First-principles data

Task: estimate the PBEsol with the dimer method result for ballistically displaced Cd in GaSb subjected to −2.5% strain.
Answer: barrier to recombination 0.209 eV

Q: What does PBEsol with the dimer method give for the Ge primary knock-on atom in SiC?
A: The barrier to recombination is 0.495 eV.

Q: What does PBEsol with the dimer method give for ballistically displaced Hg in GaSb subjected to −1% strain?
A: The barrier to recombination is 0.0223 eV.

Task: estimate the PBEsol with the dimer method result for crystalline silicon at −1% lattice strain with one Si atom knocked off its site.
Answer: barrier to recombination 0.845 eV

Q: What does PBEsol with the dimer method give for Tl knocked out of GaSb at +2.5% strain?
A: The barrier to recombination is 0.433 eV.